First-principles data

WMo2SnTe8 [Pm, #6], substitutional As impurity at the Te site (As_{Te}) (site 8 of 8), 1 in 16; PBE+D3(BJ); energy of substitution 0.42 eV
W2Te3S [Cm, #8], atomically thin sheet, 1 layer; LDA; calculated band gap 1.10 eV